Calculated properties

| formula | symmetry | method | magnetic moment [μB/atom] |
|---|---|---|---|
| double perovskite Sr2NiUO6 | - | r²SCAN | 0.0 |
| K3P7 | R3c | HSE06 | 0.0 |